Simulation summary

The Mo_In–O_i pair in c-indium oxide (charge 0, C1 symmetry, local vibrational mode: the 4th highest of 6, mostly of atoms other than the defect's O) was studied in r2SCAN meta-GGA (remark: its lab check passed, but had no case like this; may lie within the host's longitudinal optical band), where its change in harmonic vibrational frequency upon ¹⁸O labeling of the ¹⁶O atom of the defect equals -3.2 cm⁻¹ and its isotopic shift in harmonic frequency on substituting ¹⁸O for ¹⁶O at a site 2.49 Å from the defect's O equals -11.4 cm⁻¹.

C on As's site next to a vacancy of As in zinc-blende GaAs (F-43m) (charge 0, C1 symmetry, local vibrational mode: the 2nd highest of 3) was studied in r2SCAN meta-GGA, where its harmonic isotope shift ν(¹³C) − ν(¹²C) for substitution of the defect C atom equals -20.8 cm⁻¹.